Relaxed structures from a DFT study of a Ga dangling bond (backed by three N) near the interface of SiO2 on the polar faces of Al0.25Ga0.75N

They can include metastable forms and reference structures, such as a clean host or a free molecule. Learned potentials proposed many of the starting structures, and made any amorphous part.

A reaction's end (Al20Ga59H8N76O73Si33, net moment 1 μB), relaxed in HSE06:
269
Lattice="11.4786 0 0 -0.4415 11.4701 0 0.8757 -0.6175 24.9292" pbc="T T T"
N 8.564 7.209 0.511
N 2.381 8.866 0.465
N 4.712 11.107 0.591
N 9.493 4.189 0.689
N 6.321 4.929 0.747
N 3.382 5.749 0.729
N 0.245 6.471 0.728
N 5.494 7.983 0.701
N 1.975 0.451 0.892
N 10.467 1.165 0.932
N 7.32 1.944 0.868
N 4.231 2.727 0.949
N 1.129 3.427 0.858
N 10.841 9.596 0.857
N 7.874 10.374 0.87
Ga 10.383 7.745 1.243
Ga 4.178 9.349 1.226
Ga 3.842 0.885 1.322
Ga 8.116 5.433 1.257
Ga 2.009 7.065 1.278
Ga 7.302 8.559 1.316
Al 1.142 10.099 1.289
Ga 6.878 0.129 1.357
Ga 9.111 2.426 1.411
Ga 2.886 4.004 1.428
Ga 11.245 4.726 1.353
Al 5.11 6.214 1.378
Al 9.584 10.892 1.449
Al 0.685 1.692 1.465
Ga 6.004 3.208 1.5
N 8.156 5.485 3.241
N 10.392 7.76 3.219
N 4.225 9.273 3.226
N 1.219 10.021 3.205
N 6.892 0.132 3.306
N 3.847 0.896 3.292
N 0.743 1.688 3.325
N 11.287 4.729 3.294
N 5.126 6.262 3.278
N 2.089 7.056 3.257
N 7.279 8.526 3.261
N 9.569 10.837 3.317
N 9.096 2.446 3.352
N 6.031 3.245 3.408
N 2.927 4.039 3.361
Ga 2.067 0.368 3.868
Ga 10.446 1.166 3.935
Ga 4.245 2.698 3.939
Ga 1.15 3.478 3.949
Ga 9.512 4.248 3.933
Al 6.445 5.015 3.913
Al 3.382 5.794 3.902
Ga 0.286 6.522 3.875
Ga 8.634 7.258 3.89
Al 5.546 8.033 3.864
Al 2.507 8.801 3.882
Ga 10.903 9.54 3.868
Ga 7.786 10.318 3.908
Ga 4.697 11.062 3.922
Ga 7.336 1.916 3.966
N 2.078 0.383 5.809
N 6.478 5.011 5.805
N 3.376 5.81 5.801
N 0.338 6.495 5.845
N 8.673 7.281 5.84
N 5.571 8.072 5.776
N 2.557 8.784 5.805
N 10.921 9.555 5.816
N 10.469 1.162 5.867
N 7.346 1.883 5.898
N 4.263 2.698 5.875
N 1.139 3.492 5.88
N 9.587 4.256 5.878
N 7.782 10.356 5.859
N 4.75 11.051 5.889
Ga 3.838 0.888 6.449
Ga 2.931 4.013 6.432
Al 2.076 7.036 6.42
Al 4.295 9.293 6.445
Ga 1.21 10.073 6.444
Al 6.934 0.129 6.469
Ga 0.769 1.667 6.47
Ga 9.133 2.439 6.468
Ga 6.052 3.226 6.473
Al 11.329 4.749 6.455
Ga 8.229 5.504 6.519
Ga 5.163 6.284 6.469
Ga 10.455 7.778 6.452
Ga 7.345 8.56 6.477
Ga 9.584 10.833 6.455
N 11.343 4.731 8.341
N 2.099 7.03 8.33
N 6.965 0.147 8.359
N 3.832 0.936 8.394
N 0.841 1.635 8.414
N 9.149 2.422 8.39
N 6.043 3.259 8.426
N 2.99 3.99 8.361
N 5.241 6.275 8.449
N 10.453 7.796 8.389
N 7.35 8.542 8.435
N 4.367 9.263 8.372
N 1.252 10.131 8.4
N 9.623 10.836 8.389
N 8.203 5.479 8.476
Al 4.282 2.726 8.891
Ga 2.556 8.819 8.937
Ga 4.751 11.121 8.932
Al 2.132 0.395 9.037
Ga 10.507 1.167 8.999
Ga 7.378 1.939 9.028
Ga 1.217 3.471 8.991
Ga 9.585 4.196 9.035
Ga 3.45 5.755 9.008
Ga 0.3 6.518 8.965
Ga 10.951 9.569 9.039
Ga 7.86 10.336 9.041
Al 6.482 4.983 9.116
Ga 8.698 7.28 9.098
Al 5.663 8.013 9.064
N 4.26 2.758 10.721
N 10.571 1.228 10.908
N 1.203 3.445 10.928
N 0.374 6.55 10.904
N 2.631 8.782 10.93
N 4.738 11.092 10.885
N 2.166 0.398 10.986
N 7.41 1.928 10.991
N 9.603 4.116 10.953
N 3.405 5.816 10.983
N 8.723 7.267 11.034
N 5.648 8.062 11.028
N 11.014 9.565 10.958
N 7.942 10.362 10.974
N 6.459 4.958 11.082
Al 2.092 7.048 11.237
Al 4.358 9.342 11.257
Ga 3.981 1.02 11.454
Al 0.831 1.682 11.451
Ga 5.97 3.104 11.533
Ga 11.366 4.743 11.52
Ga 6.989 0.121 11.563
Al 9.189 2.359 11.601
Ga 2.971 3.981 11.62
Ga 8.308 5.436 11.616
Ga 1.272 10.048 11.65
Ga 9.744 10.893 11.566
Ga 10.513 7.804 11.727
Ga 7.47 8.597 11.721
Ga 5.15 6.261 11.794
O 5.03 1.921 12.977
O 6.148 11.049 13.223
O 10.731 -0.263 13.294
N 1.218 1.705 13.344
O 9.148 1.841 13.259
O 11.378 5.053 13.306
H 10.581 7.847 13.257
O 8.671 5.183 13.355
O 1.533 9.558 13.387
O 7.53 8.846 13.53
H 2.196 1.83 13.601
O 4.936 6.16 13.622
H 0.887 0.835 13.767
H 0.763 2.46 13.85
Si 9.777 0.685 14.201
Si 10.04 5.176 14.187
Si 7.042 10.201 14.263
O 3.174 7.794 14.547
Si 5.051 2.24 14.585
O 6.211 3.384 14.725
Si 2.439 9.244 14.663
O 3.573 10.407 14.694
O 8.67 -0.309 14.826
Si 4.017 6.445 14.919
O 3.539 2.738 14.985
O 2.887 5.262 15.134
O 10.039 3.907 15.187
O 10.007 6.469 15.19
O 10.679 1.386 15.379
O 5.399 0.979 15.519
O 6.039 9.966 15.525
O 1.029 3.274 15.709
Si 2.577 3.804 15.769
O 7.606 5.545 15.823
Si 4.715 10.858 15.755
Si 10.938 2.872 15.993
Si 6.957 4.052 16.011
O 1.666 9.297 16.059
Si 8.805 6.598 16.248
O 4.849 6.585 16.349
O 8.447 8.178 16.463
O 7.965 2.972 16.658
O 10.692 9.619 16.682
O 5.761 4.258 17.083
O 2.916 3.805 17.322
Si 0.683 9.316 17.31
Si 9.223 9.334 17.302
O 4.196 10.589 17.255
O 10.426 2.909 17.54
O 8.311 10.649 17.527
Si 5.414 5.735 17.649
O 9.292 6.107 17.715
Si 8.855 2.871 18.016
O 0.772 7.876 18.065
O 1.128 10.497 18.351
O 6.758 6.218 18.471
Si 2.969 4.556 18.737
O 4.246 5.557 18.749
Si 8.141 -0.061 18.83
O 8.559 1.492 18.778
O 9.602 8.882 18.819
Si 4.549 10.984 18.779
O 6.561 -0.216 18.881
O 1.652 5.469 18.944
Si 8.264 5.698 18.895
O 8.401 4.08 19.008
O 4.239 0.913 19.093
Si 1.203 6.972 19.339
O 3.107 3.352 19.791
O 4.12 9.753 19.75
Si 1.399 -0.463 19.891
Si 3.381 1.803 20.139
O 2.473 7.671 20.052
O 1.929 1.044 20.173
Si 9.642 9.809 20.153
O 8.312 10.715 20.166
O 8.759 6.375 20.272
O 11.424 6.807 20.348
O 10.873 10.854 20.253
Si 3.045 9.026 20.718
O 1.8 10.048 20.881
Si 10.003 7.073 21.043
O 9.759 8.662 21.268
O 4.276 1.89 21.486
O 5.846 -0.201 22.059
O 3.601 8.648 22.2
Si 5.262 1.201 22.554
O 10.025 6.458 22.559
O 5.425 4.275 23.212
O 6.154 8.689 23.171
O 6.45 2.002 23.317
O 11.525 4.342 23.278
O 1.581 7.35 23.311
O 10.304 1.95 23.387
O 8.837 4.103 23.403
O 2.825 4.739 23.364
O 7.42 6.29 23.431
O 1.632 0.893 23.524
Ga 6.086 10.438 23.504
O 8.277 -0.53 23.583
O 4.709 6.674 23.572
Si 2.755 8.392 23.578
O 8.744 8.362 23.642
O 10.404 10.364 23.625
O 4.205 0.673 23.739
Ga 7.071 3.754 23.717
Ga 1.26 5.598 23.702
Si 8.968 6.777 23.724
O 2.096 9.887 23.727
Si 10.281 3.493 23.801
Ga 11.363 0.608 23.882
Si 4.273 5.126 23.859
Si 6.188 7.294 23.859
Si 8.934 9.893 24.032
Si 2.801 -0.03 24.067
H 8.172 1.292 24.774
H 2.031 2.792 24.764
H 11.666 9.072 24.767
H 5.203 2.135 24.864

A reaction's end (Al20Ga59H8N76O73Si33, net moment 1 μB), relaxed in HSE06:
269
Lattice="11.4786 0 0 -0.4415 11.4701 0 0.8757 -0.6175 24.9292" pbc="T T T"
N 8.563 7.213 0.509
N 2.382 8.871 0.464
N 4.71 11.11 0.59
N 9.492 4.194 0.686
N 6.32 4.933 0.746
N 3.381 5.754 0.726
N 0.245 6.477 0.723
N 5.494 7.986 0.699
N 1.973 0.457 0.89
N 10.464 1.17 0.931
N 7.317 1.949 0.867
N 4.227 2.732 0.947
N 1.127 3.432 0.855
N 10.839 9.6 0.855
N 7.871 10.379 0.87
Ga 10.381 7.749 1.24
Ga 4.177 9.352 1.226
Ga 3.84 0.889 1.319
Ga 11.244 4.732 1.348
Ga 8.114 5.438 1.254
Ga 2.009 7.07 1.275
Ga 7.3 8.563 1.314
Al 1.14 10.104 1.284
Ga 6.876 0.133 1.356
Ga 9.107 2.432 1.408
Ga 2.883 4.01 1.425
Al 5.108 6.218 1.377
Al 9.581 10.897 1.446
Al 0.683 1.697 1.463
Ga 6.001 3.212 1.498
N 8.15 5.489 3.238
N 10.388 7.763 3.216
N 4.222 9.276 3.225
N 1.216 10.024 3.201
N 6.887 0.136 3.304
N 3.843 0.899 3.289
N 0.738 1.691 3.323
N 9.09 2.449 3.349
N 11.282 4.733 3.29
N 5.122 6.265 3.277
N 2.086 7.059 3.255
N 7.274 8.529 3.259
N 9.564 10.84 3.314
N 6.025 3.248 3.406
N 2.922 4.042 3.358
Ga 2.063 0.371 3.864
Ga 10.441 1.17 3.93
Ga 4.24 2.701 3.938
Ga 1.146 3.482 3.945
Ga 9.507 4.252 3.927
Al 6.439 5.018 3.912
Al 3.377 5.797 3.9
Ga 0.282 6.525 3.871
Ga 8.629 7.261 3.887
Al 5.541 8.036 3.864
Al 2.503 8.804 3.879
Ga 10.899 9.543 3.863
Ga 7.78 10.322 3.905
Ga 4.692 11.065 3.921
Ga 7.329 1.919 3.963
N 2.074 0.385 5.806
N 6.469 5.012 5.804
N 3.369 5.81 5.799
N 0.332 6.497 5.841
N 8.665 7.283 5.835
N 5.562 8.074 5.776
N 2.551 8.786 5.803
N 10.915 9.557 5.81
N 10.46 1.164 5.862
N 7.335 1.885 5.896
N 4.255 2.699 5.873
N 1.132 3.494 5.875
N 9.579 4.259 5.872
N 7.773 10.358 5.856
N 4.742 11.053 5.889
Ga 2.923 4.012 6.432
Al 11.32 4.749 6.448
Al 2.07 7.037 6.417
Ga 10.447 7.78 6.444
Al 4.288 9.296 6.446
Ga 1.204 10.076 6.439
Ga 9.576 10.834 6.446
Al 6.924 0.131 6.469
Ga 3.832 0.891 6.451
Ga 0.762 1.668 6.461
Ga 9.123 2.442 6.46
Ga 6.042 3.228 6.475
Ga 8.22 5.506 6.516
Ga 5.155 6.285 6.468
Ga 7.337 8.561 6.473
N 11.331 4.728 8.332
N 2.093 7.03 8.327
N 6.953 0.148 8.361
N 3.825 0.937 8.397
N 0.83 1.632 8.403
N 9.134 2.425 8.38
N 6.028 3.259 8.429
N 2.977 3.986 8.361
N 5.23 6.275 8.449
N 10.443 7.797 8.38
N 7.34 8.542 8.431
N 4.357 9.267 8.377
N 1.245 10.133 8.395
N 9.612 10.833 8.379
N 8.191 5.479 8.472
Al 4.269 2.726 8.903
Ga 2.545 8.82 8.934
Ga 4.74 11.125 8.944
Al 2.123 0.399 9.036
Ga 10.493 1.168 8.976
Ga 7.368 1.941 9.026
Ga 1.199 3.464 8.985
Ga 9.573 4.197 9.029
Ga 3.441 5.75 9.004
Ga 0.29 6.516 8.951
Ga 10.945 9.568 9.028
Ga 7.851 10.337 9.034
Al 6.471 4.983 9.117
Ga 8.69 7.28 9.091
Al 5.654 8.014 9.062
N 4.236 2.765 10.733
N 10.545 1.228 10.879
N 1.178 3.429 10.917
N 9.589 4.117 10.948
N 0.362 6.547 10.884
N 2.616 8.774 10.931
N 11.01 9.564 10.947
N 4.724 11.096 10.906
N 2.152 0.401 10.984
N 7.398 1.931 10.986
N 3.389 5.799 10.976
N 8.716 7.266 11.026
N 5.636 8.062 11.024
N 7.934 10.362 10.967
N 6.447 4.957 11.084
Al 2.08 7.036 11.219
Al 4.342 9.339 11.252
Al 0.795 1.668 11.45
Ga 3.963 1.03 11.482
Ga 5.956 3.101 11.541
Ga 11.353 4.74 11.51
Ga 9.739 10.896 11.538
Ga 6.985 0.126 11.566
Al 9.177 2.36 11.591
Ga 2.932 3.969 11.581
Ga 8.298 5.437 11.616
Ga 10.508 7.8 11.714
Ga 7.463 8.596 11.712
Ga 1.265 10.051 11.65
Ga 5.135 6.262 11.79
O 5.047 1.943 12.988
H 2.956 3.888 13.11
O 10.81 -0.216 13.243
O 9.168 1.844 13.248
H 10.596 7.874 13.242
O 6.207 11.09 13.246
N 1.166 1.577 13.326
O 11.39 5.118 13.28
O 8.684 5.21 13.354
O 1.582 9.65 13.403
O 7.546 8.848 13.518
O 4.936 6.179 13.618
H 1.401 0.682 13.754
H 1.154 2.304 14.046
Si 9.845 0.705 14.176
Si 10.061 5.212 14.173
Si 7.101 10.213 14.26
O 3.181 7.815 14.549
Si 5.101 2.253 14.601
O 6.267 3.4 14.71
Si 2.482 9.282 14.673
O 3.645 10.415 14.711
O 8.776 -0.337 14.794
Si 4.041 6.475 14.928
O 3.626 2.747 15.085
O 10.082 3.935 15.16
O 2.931 5.288 15.193
O 10.03 6.501 15.181
O 10.732 1.407 15.358
O 5.484 0.99 15.519
O 6.116 9.988 15.537
O 1.086 3.267 15.639
Si 2.627 3.815 15.792
O 7.635 5.58 15.821
Si 4.788 10.875 15.765
Si 10.988 2.899 15.954
Si 6.991 4.082 16
O 1.701 9.345 16.066
Si 8.834 6.634 16.243
O 4.895 6.635 16.343
O 8.48 8.215 16.46
O 8.006 3.014 16.655
O 10.724 9.655 16.686
O 5.779 4.289 17.057
Si 0.715 9.353 17.315
Si 9.253 9.371 17.303
O 4.263 10.615 17.265
O 2.868 3.816 17.362
O 10.483 2.945 17.505
O 8.334 10.681 17.526
Si 5.444 5.764 17.636
O 9.325 6.147 17.709
Si 8.915 2.909 17.998
O 0.803 7.911 18.066
O 1.157 10.531 18.36
O 6.789 6.23 18.468
O 4.267 5.587 18.726
Si 5.033 -0.442 18.79
Si 8.182 -0.014 18.829
O 8.628 1.53 18.763
Si 2.986 4.592 18.756
O 9.632 8.921 18.821
O 6.599 -0.141 18.899
Si 8.3 5.726 18.888
O 8.463 4.111 19
O 1.679 5.512 18.986
O 4.257 0.947 19.094
Si 1.231 7.021 19.352
O 3.153 3.399 19.82
O 4.17 9.794 19.763
Si 1.43 -0.419 19.896
Si 3.404 1.839 20.142
O 2.5 7.731 20.054
O 1.944 1.096 20.163
Si 9.67 9.843 20.159
O 8.348 10.759 20.167
O 8.786 6.407 20.266
O 10.909 10.878 20.269
O 11.449 6.864 20.36
Si 3.084 9.076 20.726
O 1.851 10.114 20.89
Si 10.02 7.108 21.047
O 9.765 8.695 21.275
O 4.29 1.903 21.495
O 5.856 -0.192 22.062
O 3.62 8.681 22.212
Si 5.27 1.206 22.561
O 10.035 6.478 22.558
O 5.429 4.283 23.209
O 6.163 8.692 23.168
O 6.454 2.007 23.33
O 11.526 4.35 23.276
O 1.598 7.352 23.297
O 10.304 1.957 23.384
O 8.84 4.114 23.4
O 2.828 4.739 23.361
O 7.423 6.295 23.428
O 1.632 0.899 23.522
Ga 6.088 10.44 23.505
O 8.278 -0.523 23.584
O 4.71 6.68 23.568
Si 2.762 8.401 23.577
O 8.744 8.368 23.644
O 10.405 10.37 23.628
O 4.207 0.67 23.738
Ga 7.074 3.763 23.718
Ga 1.264 5.604 23.696
Si 8.971 6.783 23.721
O 2.086 9.889 23.734
Si 10.282 3.501 23.798
Ga 11.363 0.615 23.879
Si 4.275 5.131 23.855
Si 6.19 7.297 23.856
Si 8.934 9.898 24.031
Si 2.799 -0.027 24.065
H 8.167 1.296 24.773
H 2.03 2.796 24.761
H 11.663 9.078 24.765
H 5.201 2.142 24.863
